First-principles data

[optB88-vdW//r2SCAN+rVV10] clean Cu(111) surface, bis(acetylacetonato)dicarbonylruthenium adsorbed on a full inhibitor layer of butanethiol (bound by BuSH → C4H9S* + ½ H2; 6.1 per nm²), less one molecule per cell,, 1.48 nm² cell (remark: not checked against measurements): molecular E_ads, negative for exothermic adsorption = -1.22 eV
[rev-vdW-DF2//r2SCAN+rVV10] clean (100) surface of TiN, tricarbonyl(trimethylenemethane)ruthenium adsorbed on a full inhibitor layer of acetone (bound by acetone → C3H5O* + ½ H2; 3.4 per nm²), 1.78 nm² cell (remark: not checked against measurements; its electronic state is in doubt): molecular E_ads, negative for exothermic adsorption = -0.40 eV